Simulation summary

Formula; System; Method; Remark; S 2p3/2 XPS binding energy referred to the vacuum level of the surface before adsorption and calibrated to a single measured peak [eV]
SiO2(101) (α-cristobalite, single SiOH: 4.9 nm⁻²); "S atom (in a molecule with no bond to the surface; bonded to H and C; accepting an H bond from O) of intact adsorbed PhSH, adsorbed at an areal density of 0.61/nm²"; r2SCAN ΔSCF on r2SCAN+rVV10 geometries; its lab check passed, but had no case like this; 169.23
hydroxylated α-Al2O3(0001) (15.3 bridging OH/nm²); "S atom (bonded to O of the surface; accepting 2 H bonds from O) of adsorbed atomic S, adsorbed at an areal density of 0.73/nm²"; PBEsol ΔSCF on r2SCAN+rVV10 geometries; "its lab check passed, but had no case like this; less sure, as electrons probably drifted into a level that the hole pulls down"; 166.27